Compound; Symmetry; Method; Remark; Result
N₂SSnY₄; P6̄m2; PET-MAD-S 1.6 (machine-learned potential); -; "second-order elastic constant C44 76.37 GPa; Poisson's ratio (Voigt–Reuss–Hill average) 0.223; polycrystalline longitudinal sound velocity 5.801 km s⁻¹; transverse elastic wave velocity in the polycrystal 3.465 km s⁻¹; ΘD (elastic) 425.7 K"
AgAu₅Ga; P4/mmm; GGA-PBEsol; -; "second-order elastic constant C44 34.35 GPa; Poisson's ratio (Voigt–Reuss–Hill average) 0.428; polycrystalline longitudinal sound velocity 3.262 km s⁻¹; transverse elastic wave velocity in the polycrystal 1.153 km s⁻¹; ΘD (elastic) 150.3 K"
CuHf₄Ni; P4/mmm; SevenNet-0 (machine-learned potential); -; "second-order elastic constant C44 22.43 GPa; Poisson's ratio (Voigt–Reuss–Hill average) 0.412; polycrystalline longitudinal sound velocity 3.476 km s⁻¹; transverse elastic wave velocity in the polycrystal 1.342 km s⁻¹; ΘD (elastic) 171.2 K"
LiRuSbZr; F4̄3m; GGA-PBEsol; -; "second-order elastic constant C44 92.70 GPa; Poisson's ratio (Voigt–Reuss–Hill average) 0.284; polycrystalline longitudinal sound velocity 5.464 km s⁻¹; transverse elastic wave velocity in the polycrystal 3.000 km s⁻¹; ΘD (elastic) 393.2 K"
GeMgSe₂; P3̄m1; PET-OMAD-S (machine-learned potential); -; "second-order elastic constant C44 39.84 GPa; Poisson's ratio (Voigt–Reuss–Hill average) 0.271; polycrystalline longitudinal sound velocity 4.521 km s⁻¹; transverse elastic wave velocity in the polycrystal 2.533 km s⁻¹; ΘD (elastic) 302.1 K"
RbIBr2; R-3m; PET-OMAD-S+D3(BJ) (machine-learned potential); -; "second-order elastic constant C44 5.06 GPa; Poisson's ratio (Voigt–Reuss–Hill average) 0.356; polycrystalline longitudinal sound velocity 2.191 km s⁻¹; transverse elastic wave velocity in the polycrystal 1.035 km s⁻¹; ΘD (elastic) 107.7 K"
CuPdV₂; P4/mmm; MACE-MPA-0 (machine-learned potential); -; "second-order elastic constant C44 103.3 GPa; Poisson's ratio (Voigt–Reuss–Hill average) 0.311; polycrystalline longitudinal sound velocity 5.608 km s⁻¹; transverse elastic wave velocity in the polycrystal 2.938 km s⁻¹; ΘD (elastic) 410.6 K"
Ta₂Ti₃Zr; P4/mmm; SevenNet-0 (machine-learned potential); doubtful: it relaxed to a cell whose proportions differ from the given one's by over 8%; "second-order elastic constant C44 4.47 GPa; Poisson's ratio (Voigt–Reuss–Hill average) 0.475; polycrystalline longitudinal sound velocity 3.848 km s⁻¹; transverse elastic wave velocity in the polycrystal 0.835 km s⁻¹; ΘD (elastic) 107.4 K"
NdTaSbO; P4/nmm; SevenNet-l3i5 (machine-learned potential); -; "second-order elastic constant C44 46.14 GPa; Poisson's ratio (Voigt–Reuss–Hill average) 0.384"
AgMoPt₂; P4/mmm; EAM (force field); -; "second-order elastic constant C44 49.06 GPa; Poisson's ratio (Voigt–Reuss–Hill average) 0.381; polycrystalline longitudinal sound velocity 3.656 km s⁻¹; transverse elastic wave velocity in the polycrystal 1.605 km s⁻¹; ΘD (elastic) 215.6 K"
Ba₂Cl₆RbTl; R3; PET-OMAD-S (machine-learned potential); -; "second-order elastic constant C44 8.92 GPa; Poisson's ratio (Voigt–Reuss–Hill average) 0.327; polycrystalline longitudinal sound velocity 2.763 km s⁻¹; transverse elastic wave velocity in the polycrystal 1.402 km s⁻¹; ΘD (elastic) 140.5 K"
FeHgPt₂; P4/mmm; PET-OMat-S (machine-learned potential); -; "second-order elastic constant C44 33.65 GPa; Poisson's ratio (Voigt–Reuss–Hill average) 0.378; polycrystalline longitudinal sound velocity 3.453 km s⁻¹; transverse elastic wave velocity in the polycrystal 1.531 km s⁻¹; ΘD (elastic) 203.5 K"
Ga5Al3P8; P3m1; PET-OMat-S (machine-learned potential); -; "second-order elastic constant C44 39.60 GPa; Poisson's ratio (Voigt–Reuss–Hill average) 0.250; Vickers hardness predicted by an empirical model 7.139 GPa; polycrystalline longitudinal sound velocity 6.493 km s⁻¹; transverse elastic wave velocity in the polycrystal 3.749 km s⁻¹; ΘD (elastic) 449.9 K"
HfIn₄Ta; P4/mmm; MACE-MPA-0 (machine-learned potential); -; "second-order elastic constant C44 23.09 GPa; Poisson's ratio (Voigt–Reuss–Hill average) 0.356"
In₂N₄ScY; P4mm; SevenNet-l3i5+D3(BJ) (machine-learned potential); -; "second-order elastic constant C44 94.42 GPa; Poisson's ratio (Voigt–Reuss–Hill average) 0.272; polycrystalline longitudinal sound velocity 6.803 km s⁻¹; transverse elastic wave velocity in the polycrystal 3.805 km s⁻¹; ΘD (elastic) 537.4 K"
La2AgIn3; P3m1; PET-MAD-S 1.6 (machine-learned potential); -; "second-order elastic constant C44 41.79 GPa; Poisson's ratio (Voigt–Reuss–Hill average) 0.271; polycrystalline longitudinal sound velocity 3.768 km s⁻¹; transverse elastic wave velocity in the polycrystal 2.114 km s⁻¹; ΘD (elastic) 233.0 K"